Computed values

When Feᵢ in rhombohedral Ga1 In1 O4 Zn1 (R3m) is calculated with hybrid DFT (HSE06) (remark: this charge state isn't settled), the distance from the Fe atom to its nearest neighbour, O (charge +2) is 2.00 Å.
We ran DD-RSH-CAM on Fe_Si in sinoite (Si₂ON₂) and found that its distance from the Fe atom to its nearest neighbour, O (charge +2) is 1.73 Å, its displacement of the Fe atom from the lattice site (charge +2) is 0.17 Å, its distance from the Fe atom to its nearest neighbour, O (charge +1) is 1.76 Å, its displacement of the Fe atom from the lattice site (charge +1) is 0.18 Å, its distance from the Fe atom to its nearest neighbour, O (charge 0) is 1.79 Å and its displacement of the Fe atom from the lattice site (charge 0) is 0.12 Å.